First-principles data

Task: estimate the HSE06 on r²SCAN geometries result for an H atom (neighbours In at 1.72 Å (which has 4 O); nearest O at 2.59 and 2.73 Å) at an O vacancy holding two H (charge 0; as two H on metals; the missing O was bonded to 2 In and 1 Zn; nearest metals In at 2.0 Å, Zn at 2.1 Å, In at 2.1 Å, Zn at 3.6 Å and Zn at 3.6 Å) in InGaZnO4 (amorphous, low density, 5.53 g/cm³) (remark: such values missed their lab check, which had only other elements; a learned potential made the glass).
Answer: ²H quadrupolar coupling constant (C_Q) 0.063 MHz and asymmetry ηQ of the quadrupole coupling tensor 0.02